Calculated properties

Sc$_4$FeBi (space group C2/c) was studied in r²SCAN, where its mean atomic volume equals 23 A^3/atom.
FrTl$_2$NbS$_4$ (space group I-42m) was studied in r²SCAN+SOC, where its spin splitting ΔE$_{VB}$ equals 4 meV, its coefficient α of the SOC-induced valence-band spin splitting equals 0.22 eV Å and its energy separation of the spin-split conduction bands equals 280 meV.
Within r²SCAN, La$_5$Ru$_2$In (space group I4/mcm) is found to have a bare Drude plasma energy of 2.36 eV, a smallest principal Drude plasma energy ħω_p of 1.95 eV, a ħω of the lowest plasmon of 11.09 eV, a −ε′/ε″ (633 nm) of 0.27, a solar absorptivity of the opaque material of 38 % and a visible light transmittance of a 10 nm film of 20 %.
Sc$_2$Sb (space group P4/nmm) was studied in r²SCAN, where its net magnetization equals 0.1 μB per atom.
C$_4$H$_{12}$F$_6$N$_{10}$Si (space group P-1) was studied in r²SCAN+rVV10, where its Pugh ratio (K/G) equals 2.65, its v$_l$ equals 4.79 km s⁻¹, its v$_t$ equals 2.40 km s⁻¹, its average sound velocity equals 2.69 km s⁻¹, its Θ$_D$ equals 390 K and its κ$_{min}$ equals 1.3 W m⁻¹ K⁻¹.
PdTeI$_2$ (space group P-1) was studied in r²SCAN+SOC, where its spin splitting ΔE$_{VB}$ equals 0.00 meV, its coefficient α of the SOC-induced valence-band spin splitting equals 0.00 eV Å, its energy separation of the spin-split conduction bands equals 0.00 meV and its k-linear conduction-band spin-splitting coefficient equals 0.00 eV Å.
Within r²SCAN+rVV10, Tl2TeF (space group C2/m) is found to have a hole density-of-states effective mass of 1.0 m₀, an effective DOS N$_v$ (T = 300 K) of 2.6e+19 per cm³ and an E(VB) − E(VB−1) of 0.25 eV.
Rb$_2$NaTiOF$_5$ (space group I4mm) was studied in HSE, where its calculated smallest direct band-gap energy E$_g$,dir equals 6.07 eV and its calculated band gap with SOC equals 6.06 eV.
Y$_4$Se$_3$ (space group R-3m) was studied in r²SCAN+rVV10, where its mean atomic volume equals 25 A^3/atom.
CeAuCd (space group P-62m) was studied in r²SCAN, where its interband ε$_2$ at 3 eV equals 8.5 and its interband ε$_2$ at 5 eV equals 7.1.
Within r²SCAN, AgGa$_8$Al$_6$ (space group P-3) is found to have a (ρλ)_max (worst transport axis) of 14.7 ×10⁻¹⁶ Ω m².
SrSbAs (space group Cmm2) was studied in r²SCAN+rVV10, where its g(E$_F$) equals 0.26 per eV per atom.